At the r²SCAN level, S trapped at a vacancy of N in MoN (Pnma) (remark: not checked against measurements; the small cell strains the interstitial, raising its energy) shows a log10 of the vacancies per host atom needed to trap half of the S (100 °C) of -58.3, a log10 of the vacancies per host atom needed to trap half of the S (400 °C) of -32.1 and a log10 of the vacancies per host atom needed to trap half of the S (800 °C) of -20.0.

At the r²SCAN+rVV10 on rescaled r²SCAN geometries level, S bound to the Si vacancy in MoSi2 (#139) (remark: not checked against measurements) shows a log10 of the vacancies per host atom needed to trap half of the S (100 °C) of -99.9, a log10 of the vacancies per host atom needed to trap half of the S (400 °C) of -55.3 and a log10 of the vacancies per host atom needed to trap half of the S (800 °C) of -34.7.